{"compound": "monoclinic Ti2MoS4", "space_group": "No. 12", "method": "r2SCAN meta-GGA", "Ti–S nearest-neighbor distance [angstrom]": 2.40, "Mo–S nearest-neighbor distance [angstrom]": 2.45}
{"compound": "monoclinic CaSc5S6", "space_group": "No. 12", "method": "r2SCAN meta-GGA", "Sc–S nearest-neighbor distance [angstrom]": 2.59, "Ca–S nearest-neighbor distance [angstrom]": 2.69}
{"compound": "monoclinic C12H9BrO", "space_group": "No. 9", "method": "r²SCAN+rVV10", "C–H nearest-neighbor distance [angstrom]": 1.08, "C–O nearest-neighbor distance [angstrom]": 1.37, "closest C–C contact distance [angstrom]": 1.39, "C–Br nearest-neighbor distance [angstrom]": 1.90}
{"compound": "YAuIn2", "space_group": "I4/mmm", "method": "r2SCAN meta-GGA", "Au–In nearest-neighbor distance [angstrom]": 2.93, "Y–Au nearest-neighbor distance [angstrom]": 3.04, "Y–In nearest-neighbor distance [angstrom]": 3.24}
{"compound": "La2NiZrS5", "space_group": "Cmc21", "method": "r2SCAN meta-GGA", "Ni–S nearest-neighbor distance [angstrom]": 2.21, "Zr–S nearest-neighbor distance [angstrom]": 2.46, "La–S nearest-neighbor distance [angstrom]": 2.86}
{"compound": "monoclinic K6O3F", "space_group": "No. 11", "method": "r2SCAN meta-GGA", "K–O nearest-neighbor distance [angstrom]": 2.57, "K–F nearest-neighbor distance [angstrom]": 2.73}
{"compound": "Y2NiF8", "space_group": "C2/m", "method": "r²SCAN+U", "Ni–F nearest-neighbor distance [angstrom]": 1.92, "Y–F nearest-neighbor distance [angstrom]": 2.10}
{"compound": "tetragonal TiPt5Si", "space_group": "No. 123", "method": "r2SCAN meta-GGA", "Pt–Si nearest-neighbor distance [angstrom]": 2.46, "closest Pt–Pt contact distance [angstrom]": 2.77, "Ti–Pt nearest-neighbor distance [angstrom]": 2.77}
{"compound": "triclinic C7H6CuIN4", "space_group": "No. 2", "method": "r²SCAN+rVV10", "C–H nearest-neighbor distance [angstrom]": 1.08, "C–N nearest-neighbor distance [angstrom]": 1.31, "closest C–C contact distance [angstrom]": 1.38, "Cu–N nearest-neighbor distance [angstrom]": 1.97, "Cu–I nearest-neighbor distance [angstrom]": 2.70}
{"compound": "cubic Y4PdZn", "space_group": "No. 216", "method": "r2SCAN meta-GGA", "Y–Pd nearest-neighbor distance [angstrom]": 2.86, "closest Zn–Zn contact distance [angstrom]": 3.10, "Y–Zn nearest-neighbor distance [angstrom]": 3.20}
{"compound": "monoclinic Ca3Pd7As4", "space_group": "No. 12", "method": "r2SCAN meta-GGA", "Pd–As nearest-neighbor distance [angstrom]": 2.50, "Ca–As nearest-neighbor distance [angstrom]": 3.01, "Ca–Pd nearest-neighbor distance [angstrom]": 3.02}
{"compound": "MgAg4Zn3", "space_group": "P4/mmm", "method": "r2SCAN meta-GGA", "Ag–Zn nearest-neighbor distance [angstrom]": 2.72, "Mg–Ag nearest-neighbor distance [angstrom]": 2.79}
{"compound": "orthorhombic Rh2Si", "space_group": "No. 62", "method": "r2SCAN meta-GGA", "Rh–Si nearest-neighbor distance [angstrom]": 2.39}
{"compound": "orthorhombic CuZnGa", "space_group": "No. 62", "method": "r2SCAN meta-GGA", "Cu–Ga nearest-neighbor distance [angstrom]": 2.45, "Cu–Zn nearest-neighbor distance [angstrom]": 2.49}
{"compound": "hexagonal Li2Sb", "space_group": "No. 190", "method": "r2SCAN meta-GGA", "Li–Sb nearest-neighbor distance [angstrom]": 2.83}
{"compound": "TiCu2Au", "space_group": "F-43m", "method": "r2SCAN meta-GGA", "closest Cu–Cu contact distance [angstrom]": 2.64, "Ti–Au nearest-neighbor distance [angstrom]": 2.64, "Ti–Cu nearest-neighbor distance [angstrom]": 2.64}
{"compound": "rhombohedral Cs2TlScI6", "space_group": "No. 148", "method": "r²SCAN+rVV10", "Sc–I nearest-neighbor distance [angstrom]": 2.88, "Tl–I nearest-neighbor distance [angstrom]": 3.36, "Cs–I nearest-neighbor distance [angstrom]": 3.85}
{"compound": "monoclinic Ti2Mn4Ga3", "space_group": "No. 12", "method": "r2SCAN meta-GGA", "Mn–Ga nearest-neighbor distance [angstrom]": 2.65, "Ti–Mn nearest-neighbor distance [angstrom]": 2.70}
{"compound": "monoclinic Tl2Zn2PuTe4", "space_group": "No. 12", "method": "r²SCAN+rVV10", "Zn–Te nearest-neighbor distance [angstrom]": 2.64, "Pu–Te nearest-neighbor distance [angstrom]": 3.14, "Tl–Te nearest-neighbor distance [angstrom]": 3.48}
{"compound": "Cr3GeN", "space_group": "P-421m", "method": "r2SCAN meta-GGA", "Cr–N nearest-neighbor distance [angstrom]": 2.01, "Cr–Ge nearest-neighbor distance [angstrom]": 2.58}
{"compound": "orthorhombic CsAl3P6O20", "space_group": "No. 41", "method": "r2SCAN meta-GGA", "P–O nearest-neighbor distance [angstrom]": 1.48, "Al–O nearest-neighbor distance [angstrom]": 1.72, "Cs–O nearest-neighbor distance [angstrom]": 3.05}
{"compound": "CaAuZn2", "space_group": "Cmcm", "method": "r2SCAN meta-GGA", "closest Zn–Zn contact distance [angstrom]": 2.51, "Au–Zn nearest-neighbor distance [angstrom]": 2.59, "Ca–Zn nearest-neighbor distance [angstrom]": 3.09, "Ca–Au nearest-neighbor distance [angstrom]": 3.11}
{"compound": "triclinic C14H28CuN2O12S2", "space_group": "No. 2", "method": "r²SCAN+rVV10", "H–O nearest-neighbor distance [angstrom]": 0.98, "N–H nearest-neighbor distance [angstrom]": 1.03, "H–C nearest-neighbor distance [angstrom]": 1.08, "closest C–C contact distance [angstrom]": 1.39, "O–S nearest-neighbor distance [angstrom]": 1.47, "Cu–O nearest-neighbor distance [angstrom]": 1.95}
{"compound": "monoclinic Cs3PmAc2Te6", "space_group": "No. 12", "method": "r²SCAN+rVV10", "Pm–Te nearest-neighbor distance [angstrom]": 3.20, "Ac–Te nearest-neighbor distance [angstrom]": 3.33, "Cs–Te nearest-neighbor distance [angstrom]": 3.79}